Calculated properties

When the reaction CF3C(O)2CC(CF3)O* → CC(CF3)O* + CF3C(O)O* on Ir(100) is calculated with optB88-vdW//rev-vdW-DF2 (remark: the same calculation in rev-vdW-DF2 missed its lab check), the activation barrier from the adsorbed reactant is 0.43 eV. We ran G0W0@ωB97X-D3(BJ)//ωB97X-D3(BJ) on gaseous Ni(OH) (name: hydroxonickel) (remark: not checked against measurements) and found that its binding energy of occupied level 13 (counted from the highest, with levels of like energy grouped) is 28.8 eV. We ran DFT-HSE06 on Sc on W's site in WO3 in P21/c (remark: less sure for a partly filled d or f shell; a charge may not be stable; the host's gap is unsure) and found that its transition level above valence band (+3/+2) is 0.26 eV, its transition level below conduction band (+3/+2) is 2.90 eV, its transition level above valence band (+2/+1) is 1.02 eV, its transition level below conduction band (+2/+1) is 2.15 eV, its transition level above valence band (+1/0) is 1.10 eV and its transition level below conduction band (+1/0) is 2.06 eV. We ran ωB97X-D3(BJ) on the gas-phase oxidative addition IrCl(CO)2 + CH3CH2I → Ir(C2H5)ClI(CO)2 and found that its reaction entropy at 298 K and 1 bar is -176.2 J/(mol K) and its zero-point contribution to the reaction enthalpy is 4.2 kJ/mol.